{"formula": "fluorinated β-phase Ga2O3(010) with 11.6 F per square nanometre", "case": "reaction Ga(SCH3)3* → Ga vacancy + Ga(SCH3)3(g) at a top Ga atom (originally bonded to 3 F and 2 O), 1.37 nm² supercell", "xc": "ωB97M-V//r²SCAN+rVV10", "remark": "not checked against measurements; a state may be metastable; the surface is metastable, as it has a lower form", "energy required for desorption of the etch product [eV]": 5.29}
{"formula": "AlOF (amorphous)", "case": "reaction Al(acac)* + 2 F* → Al vacancy + AlF2(acac)(g) at a top Al atom (originally bonded to 4 F and 2 O), after surface restructuring, in a cell of 1.39 nm²", "xc": "RPBE//r²SCAN+rVV10", "remark": "not checked against measurements; one site of one small amorphous model", "energy required for desorption of the etch product [eV]": 2.20}
{"formula": "AlF3 (amorphous)", "case": "reaction Al(acac)2* + F* → Al vacancy + AlF(acac)2(g) at a top Al atom (originally bonded to 5 F), 1.39 nm² supercell", "xc": "ωB97M-V//r²SCAN+rVV10", "remark": "not checked against measurements; crowded by its periodic images; one site of one small amorphous model", "energy required for desorption of the etch product [eV]": 4.30}
{"formula": "amorphous HfF4", "case": "reaction Hf(HCOO)* + 3 F* → Hf vacancy + HfF3(HCOO)(g) at a top Hf atom (originally bonded to 6 F), 1.39 nm² cell", "xc": "HSE06-D3(BJ)//r²SCAN+rVV10", "remark": "not checked against measurements; one site of one small amorphous model", "energy required for desorption of the etch product [eV]": 3.25}
{"formula": "chlorinated (-111) facet of m-HfO2 carrying 9.2 Cl per square nanometre", "case": "reaction Hf(hfac)3* + Cl* → Hf vacancy + HfCl(hfac)3(g) at a top Hf atom (originally bonded to 4 O and 3 Cl), 1.31 nm² supercell", "xc": "HSE06-D3(BJ)//r²SCAN+rVV10", "remark": "not checked against measurements; a state may be metastable; crowded by its periodic images; includes the strain of a crowded layer; may include a rearrangement of the surface", "energy required for desorption of the etch product [eV]": 1.91}
{"formula": "(001) facet of SnF4", "case": "reaction Sn(CH3)4* → Sn vacancy + Sn(CH3)4(g) at a top Sn atom (originally bonded to 6 F), 1.65 nm² supercell", "xc": "ωB97M-V//r²SCAN+rVV10", "remark": "not checked against measurements; a state is an ion pair, not a neutral adsorbed molecule; a state may be metastable", "energy required for desorption of the etch product [eV]": 2.29}
{"formula": "(01-12) facet of InF3", "case": "reaction InBr3* → In vacancy + InBr3(g) at a top In atom (originally bonded to 6 F), 1.17 nm² supercell", "xc": "RPBE//r²SCAN+rVV10", "remark": "not checked against measurements; a state may be metastable", "energy required for desorption of the etch product [eV]": 1.07}
{"formula": "β-ZrF4(100) with one added ZrF4 unit", "case": "reaction Zr(NH3)2* + 4 F* → ZrF4(NH3)2(g) at the added Zr atom (originally bonded to 6 F), 1.54 nm² cell", "xc": "HSE06-D3(BJ)//r²SCAN+rVV10", "remark": "not checked against measurements", "energy required for desorption of the etch product [eV]": 2.80}
{"formula": "(100) facet of AgCl", "case": "reaction Ag(PMe3)2* + Cl* → Ag vacancy + AgCl(PMe3)2(g) at a top Ag atom (originally bonded to 4 Cl), 1.81 nm² supercell", "xc": "RPBE//r²SCAN+rVV10", "remark": "not checked against measurements; a state is an ion pair, not a neutral adsorbed molecule; a state may be metastable; the whole slab distorted, so it may not be the real surface", "energy required for desorption of the etch product [eV]": -0.09}
{"formula": "amorphous-phase Al2O3, θ(F) = 7.2 nm⁻²", "case": "reaction AlH* + 2 F* → Al vacancy + AlHF2(g) at a top Al atom (originally bonded to 2 O and 2 F), 1.11 nm² supercell", "xc": "RPBE//r²SCAN+rVV10", "remark": "not checked against measurements; one patch of a glass that a learned potential made; the surface is metastable, as it has a lower form", "energy required for desorption of the etch product [eV]": 1.61}
{"formula": "bare MgO(100)", "case": "reaction Mg(Me2amd)2* + 2 H* (on O) → Mg vacancy holding 2 H + Mg(Me2amd)2(g) (Me2amd = N,N'-dimethylacetamidinate) at a top Mg atom (originally bonded to 5 O), 1.41 nm² cell", "xc": "RPBE//r²SCAN+rVV10", "remark": "not checked against measurements; a state may be metastable", "energy required for desorption of the etch product [eV]": 0.38}
{"formula": "GaF3(01-12) with a single GaF3 unit added", "case": "reaction GaCl3* → GaCl3(g) at the added Ga atom (originally bonded to 6 F), 2.01 nm² supercell", "xc": "ωB97M-V//r²SCAN+rVV10", "remark": "not checked against measurements", "energy required for desorption of the etch product [eV]": 2.18}
{"formula": "β-ZrF4 (-111) facet", "case": "reaction Zr(NMe2)* + 3 F* → Zr vacancy + ZrF3(NMe2)(g) at a top Zr atom (originally bonded to 6 F), 1.80 nm² supercell", "xc": "r²SCAN+rVV10", "remark": "not checked against measurements", "energy required for desorption of the etch product [eV]": 3.08}
{"formula": "bare Cu2O(111)", "case": "reaction Cu(tfac)* + H* (on O) → Cu vacancy holding 1 H + Cu(tfac)(g) (tfac = trifluoroacetylacetonate) at a top Cu atom (originally bonded to 1 O), 1.24 nm² cell", "xc": "rev-vdW-DF2//r²SCAN+rVV10", "remark": "not checked against measurements; its electronic state is in doubt", "energy required for desorption of the etch product [eV]": 2.57}
{"formula": "pristine rutile SnO2(110)", "case": "reaction Sn(CH3COO)4* + 4 H* (on O) → Sn vacancy holding 4 H + Sn(CH3COO)4(g) at a top Sn atom (originally bonded to 5 O), 1.29 nm² supercell", "xc": "HSE06-D3(BJ)//r²SCAN+rVV10", "remark": "not checked against measurements; a state may be metastable; crowded by its periodic images; sensitive to the slab's thickness", "energy required for desorption of the etch product [eV]": 3.56}
{"formula": "fluorinated anatase TiO2(101) at 10.3 F/nm²", "case": "reaction Ti(CH3)3* + F* → Ti vacancy + TiF(CH3)3(g) at a top Ti atom (originally bonded to 4 O and 2 F), 1.16 nm² supercell", "xc": "r²SCAN+rVV10", "remark": "not checked against measurements; a state may be metastable", "energy required for desorption of the etch product [eV]": 1.99}